Simulation summary

[transition-state theory on optB88-vdW//r²SCAN+rVV10] amorphous SiO2 film surface with an areal OH density of 4.1/nm², HfCl4 adsorbed on a full inhibitor layer of benzoic acid (bound by PhCOOH + OH* → C7H5O2* + H2O; 3.4 per nm²), less one molecule per cell,, surface cell area 1.45 nm² (remark: not checked against measurements; one patch of a glass that a learned potential made; the slab has a lower form; with estimated vibrations): Arrhenius activation energy of molecular desorption (250 °C) = 1.57 eV, log10 of the rate constant of molecular desorption in s⁻¹ (150 °C) = -0.4, log10 of the rate constant of molecular desorption in s⁻¹ (250 °C) = 3.2, log10 of the rate constant of molecular desorption in s⁻¹ (350 °C) = 5.6
[transition-state theory on optB88-vdW//r²SCAN+rVV10] clean Cu(111), reaction [C3H3N2]* + Ru(tmm)(CO)3 → [C3H3N2]Ru(tmm)(CO)2* + CO (Ru(tmm)(CO)3 = tricarbonyl(trimethylenemethane)ruthenium) at a full inhibitor layer of imidazole (bound by imidazole → C3H3N2* + ½ H2; 6.1 per nm²), less one molecule per cell,, 1.48 nm² supercell, gas pressure 10 Pa (remark: not checked against measurements; a higher saddle may lie on the way; a spectator ligand has slipped on or left its metal; an unconfirmed saddle; the separated products may be too high; with estimated vibrations): log10 of the net rate per site in s⁻¹, ignoring competing reactions (150 °C) = -19.2, log10 of the net rate per site in s⁻¹, ignoring competing reactions (250 °C) = -15.8, log10 of the net rate per site in s⁻¹, ignoring competing reactions (350 °C) = -13.4
[r²SCAN+rVV10] amorphous HfO2 film surface with an areal OH density of 6.7/nm², reaction O-H* + MoCp2H2 → O-MoH2(C5H5)* + CpH (MoCp2H2 = bis(cyclopentadienyl)dihydridomolybdenum), surface cell area 1.19 nm² (remark: one patch of a glass that a learned potential made): length of the new Mo-O bond in the product = 1.87 Å
[r²SCAN+rVV10] clean (100) surface of TiN, reaction [C8H17S]* + Ru(EtCp)2 → EtCp* + [C8H17S]Ru(EtCp) (Ru(EtCp)2 = bis(ethylcyclopentadienyl)ruthenium) at a full inhibitor layer of 1-octanethiol (bound by OctSH → C8H17S* + ½ H2; 5.6 per nm²), less one molecule per cell,, surface cell area 1.78 nm² (remark: not checked against measurements; from a constrained structure, not a true saddle; the reference layer relaxed to a lower form): transition-state energy (relative to the separated reactants) = 7.58 eV, activation barrier (from the adsorbed state) = 8.14 eV
[r²SCAN+rVV10] amorphous MoO3 surface bearing 4.1 OH groups per square nanometer, a model of the native oxide on Mo metal, reaction O-H* + Ru(tmm)(CO)3 → O-Ru(CO)3(tmm·H)* (Ru(tmm)(CO)3 = tricarbonyl(trimethylenemethane)ruthenium) at a full inhibitor layer of aniline (bound by aniline + OH* → C6H6N* + H2O; 2.7 per nm²), less one molecule per cell,, surface cell area 1.46 nm² (remark: not checked against measurements; from a constrained structure, not a true saddle; one patch of a glass that a learned potential made): transition-state energy (relative to the separated reactants) = 0.14 eV, activation barrier (from the adsorbed state) = 1.13 eV, shift of the transition-state energy by the inhibitor (inhibited less uninhibited surface, each at its best site) = 0.09 eV
[transition-state theory on r²SCAN+rVV10] clean Ru(0001), tris(acetylacetonato)ruthenium adsorbed on a full inhibitor layer of aniline (bound by aniline → C6H6N* + ½ H2; 1.9 per nm²), less one molecule per cell,, surface cell area 1.57 nm² (remark: not checked against measurements; with estimated vibrations): Arrhenius activation energy of molecular desorption (250 °C) = 3.34 eV, log10 of the prefactor of molecular desorption in s⁻¹ (250 °C) = 24.1, log10 of the rate constant of molecular desorption in s⁻¹ (150 °C) = -15.7, log10 of the rate constant of molecular desorption in s⁻¹ (250 °C) = -8.1, log10 of the rate constant of molecular desorption in s⁻¹ (350 °C) = -2.9
[r²SCAN+rVV10] clean W(110), reaction Ru(EtCp)2 → Ru(EtCp)* + EtCp* (Ru(EtCp)2 = bis(ethylcyclopentadienyl)ruthenium) at a full inhibitor layer of aniline (bound by aniline → C6H6N* + ½ H2; 2.7 per nm²), surface cell area 1.48 nm² (remark: not checked against measurements; a structure isn't fully relaxed; from a constrained structure, not a true saddle): transition-state energy (relative to the separated reactants) = 4.06 eV, activation barrier (from the adsorbed state) = 5.09 eV, shift of the transition-state energy by the inhibitor (inhibited less uninhibited surface, each at its best site) = 7.47 eV
[transition-state theory on r²SCAN+rVV10] hydroxylated monoclinic ZrO2(-111), with 4.5 bridging OH per nm², MoCl5 adsorbed on a full inhibitor layer of ethanol (bound by EtOH + OH* → C2H5O* + H2O; 4.5 per nm²), less one molecule per cell,, 1.33 nm² cell (remark: not checked against measurements; with estimated vibrations): Arrhenius activation energy of molecular desorption (400 °C) = 1.75 eV, log10 of the prefactor of molecular desorption in s⁻¹ (400 °C) = 17.8, log10 of the rate constant of molecular desorption in s⁻¹ (250 °C) = 0.9, log10 of the rate constant of molecular desorption in s⁻¹ (400 °C) = 4.7, log10 of the rate constant of molecular desorption in s⁻¹ (550 °C) = 7.1
[transition-state theory on rev-vdW-DF2//r²SCAN+rVV10] disordered RuO2/Ru(0001) with 3.8 OH nm⁻², a stand-in for ruthenium's native oxide, reaction O-H* + Mo(NtBu)2(NMe2)2 → O-Mo(NtBu)2(NMe2)* + HNMe2 (Mo(NtBu)2(NMe2)2 = bis(tert-butylimido)bis(dimethylamido)molybdenum), 1.57 nm² supercell, gas pressure 10 Pa (remark: this method missed its lab check on sticking probabilities; a lower path may exist; includes a change of the surface's moments; its electronic state is in doubt; one patch of a glass that a learned potential made): log10 of the net rate per site in s⁻¹, ignoring competing reactions (150 °C) = 4.1, log10 of the net rate per site in s⁻¹, ignoring competing reactions (250 °C) = 4.1, log10 of the net rate per site in s⁻¹, ignoring competing reactions (350 °C) = 4.1, log10 of the net rate per site in s⁻¹, ignoring competing reactions (450 °C) = 4.0
[optB88-vdW//r²SCAN+rVV10] Cu2O(100) with 5.6 bridging OH per nm² (a model of copper's native oxide), carrying the product of O-H* + CoCp2 → O-Co(C5H5)* + CpH, reaction Co(C5H5)* + H2 → CoH(C5H5)* + H* (with that H on an atom that held the fragment), surface cell area 1.43 nm² (remark: not checked against measurements; a spin crossing wasn't calculated; the precursor's own reaction is doubtful): transition-state energy (relative to the separated reactants) = 0.47 eV
[rev-vdW-DF2//r²SCAN+rVV10] clean Co(0001), reaction C2H3O2* + H2 → AcOH + H* at a full inhibitor layer of acetic acid (bound by AcOH → C2H3O2* + ½ H2; 6.8 per nm²), surface cell area 1.47 nm² (remark: r2SCAN+rVV10 missed its lab check on layers' densities and losses; other bonds change too): reaction energy (from the separated reactants to the separated products) = 0.28 eV, desorption energy of the gaseous product = 0.46 eV
[r²SCAN+rVV10] AlN(0001), with NH2 on three in four of the top Al atoms and NH3 on the rest, carrying the product of RuCpEt(CO)2 → Ru(C5H5)Et(CO)* + CO, reaction Ru(C5H5)Et(CO)* + H2 → Ru(C5H5)Et(CO)(H2) (which leaves the surface, with the co-reactant's H-H bond parted), surface cell area 1.00 nm² (remark: the polar slab has an unscreened field; the precursor's own reaction is doubtful): Ru-H distance at the transition state (a bond that the reaction forms) = 2.36 Å, Ru-N distance at the transition state (a bond that the reaction breaks) = 3.57 Å, lower bound on the transition state's imaginary frequency = 116 cm-1
[rev-vdW-DF2//r²SCAN+rVV10] β-Si3N4(0001) with surface group densities of 6.0 nm⁻² (OH) and 6.0 nm⁻² (NH), (benzene)(1,3-cyclohexadiene)ruthenium adsorbed, surface cell area 1.50 nm² (remark: not checked against measurements; the slab has a lower form): molecular adsorption energy (negative if bound) = -0.62 eV
[RPBE//r²SCAN+rVV10] pristine C54-TiSi2(001), reaction Ru(PhEt)(Et-chd) → Ru(PhEt)* + Et-chd* (with further changes of bonds; Ru(PhEt)(Et-chd) = (1-ethyl-1,4-cyclohexadiene)(ethylbenzene)ruthenium), surface cell area 1.57 nm² (remark: not checked against measurements; other bonds change too; the slab has a lower form): reaction energy (from the separated reactants to the adsorbed products) = -0.68 eV
[r²SCAN+rVV10] wz-CoO(0001) with 5.7 bridging OH nm⁻², as a model of the native oxide on cobalt, reaction [C4H9O3P]H* + HfCl4 → [C4H9O3P]HfCl3* + HCl at a full inhibitor layer of butylphosphonic acid (bound by BuPO3H2 → PC4H10O3* + H*; 2.8 per nm²), surface cell area 1.40 nm²: reacting H-Cl distance at the transition state = 1.46 Å, reacting Hf-O distance at the transition state = 1.99 Å, reacting O-H distance at the transition state = 1.30 Å, reacting Hf-Cl distance at the transition state = 3.47 Å
[transition-state theory on rev-vdW-DF2//r²SCAN+rVV10] bare cubic TaN(100), distorted, reaction Ru(EtCp)(NC4H4) → Ru(EtCp)* + NC4H4* (Ru(EtCp)(NC4H4) = (ethylcyclopentadienyl)(pyrrolyl)ruthenium), 1.54 nm² cell, gas at 10 Pa (remark: this method missed its lab check on sticking probabilities; a higher saddle may lie on the way; a structure isn't fully relaxed; its electronic state is in doubt; the ideal slab's distortion is peculiar to this cell): log10 of the reverse rate constant in s⁻¹ (250 °C) = 6.3
[transition-state theory on ωB97M-V//r²SCAN+rVV10] amorphous Al2O3 film surface with an areal OH density of 7.2/nm², reaction O-H* + MoO2Cl2 → O-MoO2Cl* + HCl at a full inhibitor layer of octylphosphonic acid (bound by OctPO3H2 → OctPO3H2*; 4.5 per nm²), less one molecule per cell,, 1.11 nm² supercell, gas pressure 10 Pa (remark: not checked against measurements; from a constrained structure, not a true saddle; one patch of a glass that a learned potential made; the reference layer relaxed to a lower form; the slab has a lower form; the top may be a constrained point on the way into the layer; with estimated vibrations): log10 of the rate constant of the reaction from the adsorbed state in s⁻¹ (400 °C) = 4.1
[transition-state theory on HSE06-D3(BJ)//r²SCAN+rVV10] amorphous Ta2O5 with 4.7 OH per nm², reaction Ru(PhEt)(Et-chd) → RuC8H12* + C8H10* (and then C8H10 leaves to the gas; Ru(PhEt)(Et-chd) = (1-ethyl-1,4-cyclohexadiene)(ethylbenzene)ruthenium), 1.27 nm² cell, gas at 10 Pa (remark: r2SCAN+rVV10 missed its lab check on sticking probabilities; a lower path may exist; an upper limit; crowded by its periodic images; one patch of a glass that a learned potential made; the saddle may be that of another motion; the slab has a lower form): log10 of the net rate per site in s⁻¹, ignoring competing reactions (150 °C) = -9.1, log10 of the net rate per site in s⁻¹, ignoring competing reactions (250 °C) = -4.9, log10 of the net rate per site in s⁻¹, ignoring competing reactions (350 °C) = -3.5, log10 of the net rate per site in s⁻¹, ignoring competing reactions (450 °C) = -3.2
[transition-state theory on optB88-vdW//r²SCAN+rVV10] (0001) facet of hexagonal La2O3 bearing 10.0 hydroxyl (OH) groups per square nanometer, reaction Ru(tmm)(CO)3 → Ru(tmm)(CO)2* + CO (Ru(tmm)(CO)3 = tricarbonyl(trimethylenemethane)ruthenium) at a full inhibitor layer of butanethiol (bound by BuSH + OH* → C4H9S* + H2O; 5.8 per nm²), 1.20 nm² supercell, gas pressure 10 Pa (remark: not checked against measurements; from a constrained structure, not a true saddle; the slab has a lower form; the surface has many forms, and lower ones may exist; with estimated vibrations): log10 of the rate constant of the reaction from the adsorbed state in s⁻¹ (250 °C) = -68.3
[rev-vdW-DF2//r²SCAN+rVV10] Si(100)-(2×1), with one H on each dimer atom, carrying the product of Mo(PhEt)2 → Mo(PhEt)* + PhEt (with further changes of bonds), reaction MoH2(PhEt)* + H2 → MoH2(H2)* + PhEt, surface cell area 1.18 nm² (remark: not checked against measurements; the precursor's own reaction is doubtful): reaction energy (from the separated reactants to the separated products, with the surface annealed) = 2.45 eV
[transition-state theory on rev-vdW-DF2//r²SCAN+rVV10 (no better than guessing on published processes)] bare Mo(110) surface against a GaN(0001) surface with mixed OH/H2O termination, three OH for every H2O on the top Ga atoms, initial uptake of MoCl5 with no inhibitor, P_prec = 10 Pa (remark: this method missed its lab check on sticking probabilities; first steps on ideal surfaces, not a film's selectivity; the limits are for a further step that takes 1 s or no time; the slab has a lower form; this approach missed its lab check on selectivity; uptake on GaN is rough; uptake on Mo(110) may be too high): lower limit of log10 of the uptake rate on Mo(110) over that on GaN (250 °C) = 0.0, upper limit of log10 of the uptake rate on Mo(110) over that on GaN (250 °C) = 2.1
[optB88-vdW//r²SCAN+rVV10] Si0.5Ge0.5(100) carrying OH on the Si and H on the Ge of each dimer, alternately on either side of the row, reaction Ru(tmm)(CO)3 → Ru(tmm)(CO)2* + CO (Ru(tmm)(CO)3 = tricarbonyl(trimethylenemethane)ruthenium) at a full inhibitor layer of (dimethylamino)trimethylsilane (bound by SiMe3(NMe2) + H* → SiC3H9* + C2H7N; 3.3 per nm²), surface cell area 1.22 nm² (remark: not checked against measurements; from a constrained structure, not a true saddle; one random arrangement of the alloy): transition-state energy (relative to the separated reactants) = 5.66 eV, activation barrier (from the adsorbed state) = 6.29 eV, shift of the transition-state energy by the inhibitor (inhibited less uninhibited surface, each at its best site) = 4.79 eV
[r²SCAN+rVV10] amorphous WO3 with 4.1 OH per nm² (a model of tungsten's native oxide), carrying the product of O-H* + Ru(EtCp)(dmpd) → O-Ru(EtCp)* + Hdmpd, reaction Ru(EtCp)* + H2 → RuH(EtCp)* + H* (with that H on an atom that held the fragment), surface cell area 1.46 nm² (remark: one patch of a glass that a learned potential made; the precursor's own reaction is doubtful; the reference surface relaxed to a lower form): length of the new H-O bond in the product = 0.97 Å, length of the new Ru-H bond in the product = 1.59 Å
[RPBE//r²SCAN+rVV10] bare NiSi(010), in the setting Pnma, whose b is the shortest axis, bis(ethylcyclopentadienyl)ruthenium adsorbed, 1.13 nm² cell (remark: not checked against measurements; crowded by its periodic images; the adsorbed molecule has a nearly broken bond; the slab has a lower form): molecular adsorption energy (negative if bound) = 0.49 eV
[rev-vdW-DF2//r²SCAN+rVV10] amorphous InGaZnO4 with 6.9 OH per nm², reaction O-H* + Hf(OtBu)4 → O-Hf(OtBu)3* + tBuOH (Hf(OtBu)4 = tetrakis(tert-butoxo)hafnium), 2.33 nm² cell (remark: r2SCAN+rVV10 missed its lab check on barriers; one patch of a glass that a learned potential made; the slab has a lower form): transition-state energy (relative to the separated reactants) = -2.08 eV
[optB88-vdW//r²SCAN+rVV10] clean Mo(110), reaction [C6H5N]H* + Ta(NtBu)(NMe2)3 → [C6H5N]Ta(NtBu)(NMe2)2* + HNMe2 (Ta(NtBu)(NMe2)3 = (tert-butylimido)tris(dimethylamido)tantalum) at a full inhibitor layer of aniline (bound by aniline → C6H6N* + ½ H2; 2.6 per nm²), surface cell area 1.54 nm² (remark: not checked against measurements): transition-state energy (relative to the separated reactants) = 0.50 eV, activation barrier (from the adsorbed state) = 1.62 eV, reaction energy (from the separated reactants to the adsorbed products) = -0.40 eV, reaction energy (from the separated reactants to the separated products) = -0.42 eV
[r²SCAN+rVV10] bare WC(0001), W-terminated, bis(ethylcyclopentadienyl)ruthenium adsorbed on a full inhibitor layer of (dimethylamino)trimethylsilane (bound by SiMe3(NMe2) → SiC4H12N* + CH3*; 1.1 per nm²), surface cell area 0.88 nm² (remark: not checked against measurements; crowded by its periodic images): molecular adsorption energy (negative if bound) = -0.97 eV
[transition-state theory on r²SCAN+rVV10] hydroxylated rutile SnO2(110), with 4.7 terminal OH and 4.7 bridging OH per nm², MoCl5 adsorbed, 1.29 nm² cell (remark: not checked against measurements; includes a surface proton's move; sensitive to the slab's thickness): Arrhenius activation energy of molecular desorption (250 °C) = 1.95 eV, log10 of the prefactor of molecular desorption in s⁻¹ (250 °C) = 18.0, log10 of the rate constant of molecular desorption in s⁻¹ (150 °C) = -5.3, log10 of the rate constant of molecular desorption in s⁻¹ (250 °C) = -0.8, log10 of the rate constant of molecular desorption in s⁻¹ (350 °C) = 2.2, log10 of the rate constant of molecular desorption in s⁻¹ (450 °C) = 4.3